formula; symmetry; case; functional; remark; minimum resonant phonon-scattering frequency, sharp or broad, from the phase shifts δ(ω) [THz]
3C-silicon carbide; -; S_C center, charge +1, 1 unpaired electron; r2SCAN + T-matrix; "not checked against measurements; the defect's scattering is probably a little low; a charged defect's resonance can depend on the cell's size; leaves out scattering by the defect's spin or reorientation; sensitive to a small gap between the defect's levels"; 7.5
indium gallium zinc oxide; R3m; Li_Zn center, ordered model, charge -1; HSE06 (partly with r2SCAN force constants) + T-matrix; "not checked against measurements; the defect's scattering is probably a little low; a charged defect's resonance can depend on the cell's size; the real, disordered material conducts heat much less well"; 4.9